First-principles data

HSE06 hybrid DFT gives Sr2PbSnO in P4/mmm a volume of 26 Å³ per atom.